r2SCAN+rVV10 with HSE06 band edges predicts that a native selenium interstitial in spinel Er2MgSe4 has a number of unpaired electrons (q = +2) of 0.00, a number of unpaired electrons (q = +1) of 1 and a number of unpaired electrons (q = 0) of 0.00.

r2SCAN with HSE06 band edges gives a substitutional antimony impurity at the tin site in wurtz-kesterite Li2ZnSnSe4 a number of unpaired electrons (q = +1) of 0.00, a number of unpaired electrons (q = 0) of 1 and a number of unpaired electrons (q = -1) of 0.00.